First-principles data

[PBEsol] MgZr₂O₅ (Cmcm, orthorhombic): lattice constant a = 3.964 Å, lattice constant b = 10.35 Å, lattice constant c = 10.43 Å, density = 4.449 g/cm³, mean distance to the nearest neighbour = 2.023 Å, shortest distance between two atoms = 1.976 Å
[PBEsol] L12 Fe₃Ga (Pm3̄m, cubic), (1 1 1) surface plane, 8.3 Å film: density of states within about 0.2 eV of the Fermi level = 0.987 states/eV per atom, spin polarisation near the Fermi level = -24.63 %, largest spin moment on one atom = 2.384 μB
[PBE] alpha-titanium (P6₃/mmc, hexagonal), (0001) surface plane, 20.9 Å film: mean distance to the nearest neighbour = 2.817 Å, distance between the film's outermost nuclei = 18.41 Å, shortest distance between two atoms = 2.750 Å
[r²SCAN+rVV10] LaMnAs (P4/nmm, tetragonal), (1 0 0) surface plane, 8.0 Å film: net magnetic moment = 0.8 μB/atom
[r²SCAN+rVV10] Ge₂BiGaTe₅ (P3m1, trigonal): density of states within about 0.4 eV of the Fermi level = 0.311 states/eV per atom
[PBEsol] Ta₂NbC₃ (Immm, orthorhombic), (0 0 1) surface plane, 9.4 Å film: mean distance to the nearest neighbour = 2.162 Å, distance between the film's outermost nuclei = 7.919 Å, shortest distance between two atoms = 2.089 Å
[r²SCAN+D3(BJ)] ordered In₀.₅Ga₀.₅Se (P6₃mc, hexagonal), 2D slab, 3 layers (remark: doubtful): ionization energy = 6.0 eV
[optB88-vdW] LiMn₂InTe₄ (I4̄2m, tetragonal), neutral Mn monovacancy (V_{Mn}), 32-atom cell: net spin moment of the cell = 3 μB, largest spin moment on one atom = 4.442 μB
[HSE06@PBE] ordered In₀.₅Al₀.₅N (Pmn2₁, orthorhombic): computed band gap = 2.0 eV; vs observed: In0.5Al0.5N (alloy, wurtzite, P63mc): optical gap 2.56 eV (film, sputtered on sapphire, degenerate n-type 10^20-10^21 cm-3, Burstein-Moss shifted)
[PBEsol] monoclinic indium germanate, (1 1 0) surface plane, 15.7 Å film: ionization energy = 7.4 eV
[PBE] In2Ga2AlP5 (R3m), (11-20) surface, 6.0 Å film: surface energy = 0.7 J/m2
[r²SCAN] ordered AlP₀.₈As₀.₂ (Cm, monoclinic), neutral P monovacancy (V_{P}) (site 1 of 2), 30-atom cell: mean outward shift of the defect site's first shell of neighbours = -0.174 Å, largest shift of a host atom = 0.400 Å
[PET-OMat-S (machine-learned potential)] CuSn₄ (Ccce, orthorhombic) (remark: without LO-TO splitting): highest zone-center phonon frequency = 148 cm-1
[PBE] Nb3VC2 (P3m1), (11-20) surface, 7.7 Å film: surface energy = 2.9 J/m2
[PET-OMat-S (machine-learned potential)] NiPt₃Ge₂Si₂ (Pm, monoclinic): volume = 15 Å³/atom
[PBE] ordered Ca₀.₂₅Sr₀.₇₅ (Pm3̄m, cubic): computed band gap = 0.0 eV
[PBE0@PBE] alpha-cristobalite SiO2 (P41212): computed band gap = 8.3 eV; vs observed: SiO2 (amorphous, fused silica): band gap 8.9 eV
[GFN1-xTB (tight binding)] NbWSe₄ (P6̄m2, hexagonal), neutral W monovacancy (V_{W}), 24-atom cell: density of states within about 0.4 eV of the Fermi level = 0.895 states/eV per atom
[PBEsol] ZrO2 (P42/nmc), (101) surface, 11.8 Å film: computed band gap = 3.6 eV; vs observed: bulk ZrO2 (tetragonal, P42/nmc): band gap 5.8 eV
[r²SCAN] AuCuSn₂ (P3m1, trigonal): lattice constant a = 4.254 Å, lattice constant c = 15.86 Å
[HSE06@PBE] ordered Cd₀.₅Zn₀.₅Te (P3m1, trigonal), (112̄0) surface plane, 4.4 Å film: ionization energy = 6.1 eV
[PBEsol] TlPbI3 (Cmcm), Se substituting for I (site 1 of 2), 8.33% Se (remark: doubtful): lattice constant b = 14.92 Å
[PBEsol] Hf₃VN₄ (C2/m, monoclinic): lattice constant a = 5.424 Å, lattice constant b = 3.131 Å, lattice constant c = 10.18 Å, density = 12.54 g/cm³, mean distance to the nearest neighbour = 2.186 Å, mean distance from V to its 6 nearest neighbours = 2.135 Å
[LDA] ordered InTe₀.₅Se₀.₂₅S₀.₂₅ (P3m1, trigonal), neutral S monovacancy (V_{S}), 32-atom cell, from the pure elements (remark: doubtful: it includes the strain energy of another functional's geometry): formation energy = 2.8 eV